Simulation summary

[DFT (LDA)] Sr₂ZrRuO₆ in No. 127, +2% axial strain along [110] at fixed cross-section: avg. NN distance r_NN = 2.110 Å, smallest first-neighbour distance of zirconium = 2.040 Å, maximum first-shell bond length around zirconium = 2.068 Å
[DFT-PBE] BeAl2O4 in Pnma, +1.12% shear strain between [001] and [100]: avg. NN distance r_NN = 1.704 Å, smallest first-neighbour distance of oxygen = 1.578 Å, maximum first-shell bond length around oxygen = 1.913 Å
[DFT-PBE] B2 TiCo in No. 221, -2.25% axial strain along [111] at fixed cross-section: avg. NN distance r_NN = 2.515 Å, smallest first-neighbour distance of titanium = 2.515 Å, maximum first-shell bond length around titanium = 2.566 Å
[DFT-PBEsol] TiTa₂Nb₃N₆ in No. 8, +2.25% [001]/[010] shear strain: avg. NN distance r_NN = 2.137 Å, smallest first-neighbour distance of tantalum = 2.079 Å, maximum first-shell bond length around tantalum = 2.253 Å
[DFT (LDA)] Ti₄HfCN₄ in No. 160, biaxially strained by -2.25% in the (0001) plane, cell otherwise fixed: avg. NN distance r_NN = 2.088 Å, smallest first-neighbour distance of carbon = 2.081 Å, maximum first-shell bond length around carbon = 2.083 Å
[PBE+D3(BJ)] ReSSe in No. 164, lattice fixed to that of WSSe: avg. NN distance r_NN = 2.437 Å, mean distance between the rhenium site and the 6 closest atoms = 2.473 Å
[rev-vdW-DF2] alpha-germanium selenide, biaxially strained by -2.4% in the (100) plane, cell otherwise fixed: avg. NN distance r_NN = 2.586 Å, smallest first-neighbour distance of selenium = 2.586 Å, maximum first-shell bond length around selenium = 2.594 Å
[DFT-PBEsol] Mg₂PtAg in No. 123, +3.6% [100]/[001] shear strain: avg. NN distance r_NN = 2.725 Å, smallest first-neighbour distance of magnesium = 2.689 Å, maximum first-shell bond length around magnesium = 3.274 Å
[DFT-PBE] ZnSiO3 in C2/m, -2.4% biaxial strain in the (010) plane, other dimensions held: avg. NN distance r_NN = 1.761 Å, smallest first-neighbour distance of zinc = 1.896 Å, maximum first-shell bond length around zinc = 1.974 Å
[DFT-PBE] NaLuS₂ (sodium lutetium sulfide) in No. 166, +1.2% [11̄00]/[112̄0] shear strain: avg. NN distance r_NN = 2.747 Å, smallest first-neighbour distance of sulfur = 2.695 Å, maximum first-shell bond length around sulfur = 2.928 Å
[DFT-PBEsol] NiCo₂AgAl₂ in No. 115, lattice fixed to that of NiCo₂CuAl₂: avg. NN distance r_NN = 2.355 Å, mean distance between the silver site and the 10 closest atoms = 2.452 Å
[DFT-PBEsol] Ga3AlN3P in P3m1, +6.75% shear strain between [0001] and [1-100]: avg. NN distance r_NN = 1.977 Å, smallest first-neighbour distance of nitrogen = 1.888 Å, maximum first-shell bond length around nitrogen = 2.024 Å
[DFT-PBE] PtIrAl in No. 156, lattice fixed to that of PtCuAl: avg. NN distance r_NN = 2.520 Å, mean distance between the iridium site and the 12 closest atoms = 2.765 Å
[DFT (r2SCAN)] ZnGaAlO4 in Imma, +4.5% biaxial strain in the (100) plane, other dimensions held: avg. NN distance r_NN = 1.985 Å, smallest first-neighbour distance of oxygen = 1.956 Å, maximum first-shell bond length around oxygen = 2.076 Å
[DFT-PBEsol] Ga₂SbAsSe₃Te₃, nanosheet: avg. NN distance r_NN = 2.544 Å, vertical distance between the top and bottom atoms = 7.021 Å, cell parameter a = 4.039 Å, lattice parameter b = 6.872 Å, mean distance between the gallium site and the 6 closest atoms = 3.020 Å
[DFT-PBE] ordered CdSe₀.₇₅Te₀.₂₅ in No. 156, biaxially strained by +2.4% in the (0001) plane, cell otherwise fixed: avg. NN distance r_NN = 2.739 Å, smallest first-neighbour distance of selenium = 2.714 Å, maximum first-shell bond length around selenium = 2.761 Å
[DFT-PBEsol] AuGa₃ in No. 38, +1.5% [010]/[100] shear strain: avg. NN distance r_NN = 2.686 Å, smallest first-neighbour distance of gallium = 2.678 Å, maximum first-shell bond length around gallium = 3.056 Å
[DFT-PBEsol] CdZnSeTe in No. 160, lattice fixed to that of PbZnSeTe: avg. NN distance r_NN = 2.788 Å, mean distance between the cadmium site and the 6 closest atoms = 3.022 Å
[DFT-PBE] Pb₂Sn₂S₃Se in No. 160, +1.8% [0001]/[11̄00] shear strain: avg. NN distance r_NN = 2.878 Å, smallest first-neighbour distance of selenium = 2.907 Å, maximum first-shell bond length around selenium = 3.224 Å
[DFT (r2SCAN)] 19H-silicon carbide, biaxially strained by +3% in the (0001) plane, cell otherwise fixed: avg. NN distance r_NN = 1.902 Å, smallest first-neighbour distance of carbon = 1.898 Å, maximum first-shell bond length around carbon = 1.932 Å
[DFT (r2SCAN)] ordered In₀.₅Ga₀.₅S, nanosheet: avg. NN distance r_NN = 2.435 Å, vertical distance between the top and bottom atoms = 4.897 Å, cell parameter a = 3.727 Å, mean distance between the sulfur site and the 3 closest atoms = 2.435 Å
[DFT-PBE] Ti₂VS₄Se₂, nanosheet: avg. NN distance r_NN = 2.422 Å, vertical distance between the top and bottom atoms = 3.043 Å, cell parameter a = 3.386 Å, lattice parameter b = 17.62 Å, mean distance between the titanium site and the 6 closest atoms = 2.476 Å
[DFT-PBE] Zr2FeB2 in P4/mbm, +2.4% shear strain between [001] and [100]: avg. NN distance r_NN = 2.213 Å, smallest first-neighbour distance of zirconium = 2.475 Å, maximum first-shell bond length around zirconium = 2.531 Å
[DFT-PBE] alumotantite (aluminum tantalate), biaxially strained by -3% in the (100) plane, cell otherwise fixed: avg. NN distance r_NN = 1.861 Å, smallest first-neighbour distance of aluminum = 1.843 Å, maximum first-shell bond length around aluminum = 1.888 Å
[DFT-PBEsol] NiSi (nickel monosilicide) in No. 62, lattice fixed to that of NiGe: avg. NN distance r_NN = 2.322 Å, mean distance between the silicon site and the 6 closest atoms = 2.407 Å
[rVV10] WMoSTe₃ in No. 156, +2.4% axial strain along [11̄00] at fixed cross-section: avg. NN distance r_NN = 2.671 Å, smallest first-neighbour distance of tellurium = 2.753 Å, maximum first-shell bond length around tellurium = 2.787 Å
[DFT-PBEsol] LaAl2 in Fd-3m, on the lattice of EuAl2: avg. NN distance r_NN = 2.972 Å, mean distance between the lanthanum site and the 16 closest atoms = 3.332 Å
[DFT-PBEsol] In₂AlGaO₆ in No. 146, +2.25% [11̄00]/[0001] shear strain: avg. NN distance r_NN = 1.954 Å, smallest first-neighbour distance of aluminum = 1.884 Å, maximum first-shell bond length around aluminum = 2.016 Å
[DFT-PBEsol] HgSiBi₂ in No. 156, lattice fixed to that of CdSiBi₂: avg. NN distance r_NN = 2.724 Å, mean distance between the mercury site and the 4 closest atoms = 2.819 Å
[DFT-PBEsol] NiCu₂Al₃ in No. 123, lattice fixed to that of PtCu₂Al₃: avg. NN distance r_NN = 2.595 Å, mean distance between the nickel site and the 14 closest atoms = 2.757 Å
[DFT-PBE] Rb₂NiTe₂ in No. 71, +3% [100]/[010] shear strain: avg. NN distance r_NN = 3.007 Å, smallest first-neighbour distance of rubidium = 3.688 Å, maximum first-shell bond length around rubidium = 4.726 Å
[DFT-PBE] Si2AsP, sheet, -1% biaxial strain in its plane: avg. NN distance r_NN = 2.305 Å, vertical distance between the top and bottom atoms = 4.835 Å, smallest first-neighbour distance of silicon = 2.265 Å, maximum first-shell bond length around silicon = 2.426 Å